{"formula": "PtSeO3", "sg": "P21/m, No. 11", "xc": "M06-SX", "calculated band gap [eV]": 3.97}
{"formula": "Sn5CdTe3Se3", "sg": "P1", "xc": "DFT-PBEsol", "calculated band gap [eV]": 0.00}
{"formula": "HfNbZr2Ti4As4", "sg": "Amm2, No. 38", "xc": "LDA (VWN)", "calculated band gap [eV]": 0.00}
{"formula": "CsPo", "sg": "P63/mmc", "case": "(11-20) surface, 9.3 Å film", "xc": "HSEsol", "calculated band gap [eV]": 0.00}